{"compound": "amorphous Ga-Zn oxide (Ga:Zn = 2:1)", "system": "Ga atom (neighbours O at 1.82, 1.84 and 1.88 Å; H at 1.58 Å; nearest metal Zn at 2.90 Å; 1.58 Å from the defect) at an O vacancy with one H 4.1 Å away (charge -1; as H on metal; the missing O was bonded to 2 Ga and 1 Zn; the metals nearest to the vacant site are Zn at 1.3 Å, Ga at 1.4 Å, Ga at 2.5 Å, Ga at 3.3 Å and Ga at 3.7 Å)", "method": "HSE06 ΔSCF on r²SCAN geometries", "remark": "not checked against measurements; a learned potential made the glass; metals trap two of the electrons; includes a lasting rearrangement of the glass; without the cell's charged background, about 0.2 eV higher per unit of positive charge", "EB(Ga 2p) − ⟨EB(Ga 2p, defect-free film)⟩ [eV]": -0.13}
{"compound": "monoclinic gallium oxide", "system": "Sn_Ga-C_O complex, charge -1, on the O site with 4 Ga at 1.87 to 2.07 Å and the Ga site with 6 O at 1.94 to 2.07 Å, atom: Ga with 1 C at 1.93 Å and 5 O at 1.93 to 2.43 Å, 1.9 Å from the defect", "method": "HSE06 ΔSCF on r²SCAN geometries", "remark": "such values missed their lab check, which had only other elements", "Ga 2p binding energy shift with respect to the corresponding site in the pristine bulk [eV]": -1.10, "Ga 2p XPS chemical shift vs. the mean of all gallium sites in the defect-free crystal [eV]": -1.14}